First-principles data

* Cs2Ca6Au2SnSb3 (space group No. 99): r2SCAN+rVV10 mass density 5.03 g/cc, E_coh 3.38 eV atom⁻¹, N(E_F) 0.09 per eV per atom
* lithium copper aluminum oxide Li7CuAl8O16 (space group No. 166): HSE mass density 3.70 g/cc, decomposition energy ΔE_d (compound minus competing phases) 44 meV atom⁻¹
* Sr4Sn12GeO15 (space group No. 143): HSE mass density 5.42 g/cc, decomposition energy ΔE_d (compound minus competing phases) 217 meV atom⁻¹
* hafnium vanadium aluminum carbide HfVAlC (space group No. 186): GGA-PBEsol mass density 8.03 g/cc, decomposition energy ΔE_d (compound minus competing phases) 104 meV atom⁻¹, N(E_F) 0.38 per eV per atom
* tungsten pentoxide (space group No. 15): r2SCAN+U mass density 9.02 g/cc, decomposition energy ΔE_d (compound minus competing phases) 59 meV atom⁻¹
* MgAl2Si10O24 (space group No. 1): GGA-PBEsol mass density 1.82 g/cc, decomposition energy ΔE_d (compound minus competing phases) 81 meV atom⁻¹
* intermetallic NiPt3 (space group No. 164): r²SCAN mass density 18.49 g/cc, decomposition energy ΔE_d (compound minus competing phases) 9 meV atom⁻¹, E_coh 5.52 eV atom⁻¹, N(E_F) 0.63 per eV per atom
* λ-praseodymium borate: r²SCAN mass density 5.51 g/cc, decomposition energy ΔE_d (compound minus competing phases) -94 meV atom⁻¹
* olivine-type CaMnGeO4: r²SCAN mass density 4.21 g/cc, decomposition energy ΔE_d (compound minus competing phases) 56 meV atom⁻¹, E_coh 5.26 eV atom⁻¹
* intermetallic Pd15CuBeBi7 (space group No. 1): r²SCAN mass density 12.02 g/cc, decomposition energy ΔE_d (compound minus competing phases) 86 meV atom⁻¹, E_coh 3.75 eV atom⁻¹, N(E_F) 0.36 per eV per atom
* HfNbO4 (space group P21212): r²SCAN mass density 7.66 g/cc, decomposition energy ΔE_d (compound minus competing phases) 79 meV atom⁻¹, E_coh 7.25 eV atom⁻¹, N(E_F) 0.03 per eV per atom
* 2H-AuAlO2: r²SCAN mass density 9.55 g/cc, E_coh 5.26 eV atom⁻¹
* gold tantalum nitride AuTaN2 (space group No. 2): r²SCAN mass density 12.67 g/cc, decomposition energy ΔE_d (compound minus competing phases) 236 meV atom⁻¹, E_coh 5.82 eV atom⁻¹
* GaAl3Sb4 (space group Pmn21): r2SCAN+rVV10 mass density 4.56 g/cc, decomposition energy ΔE_d (compound minus competing phases) 11 meV atom⁻¹, E_coh 3.40 eV atom⁻¹
* intermetallic LiZn4Ga (space group No. 11): r2SCAN+rVV10 mass density 6.63 g/cc, decomposition energy ΔE_d (compound minus competing phases) 31 meV atom⁻¹, E_coh 2.01 eV atom⁻¹, N(E_F) 0.22 per eV per atom
* LiSr2SiB3O9 (space group No. 176): r²SCAN mass density 4.27 g/cc, decomposition energy ΔE_d (compound minus competing phases) 164 meV atom⁻¹, E_coh 6.15 eV atom⁻¹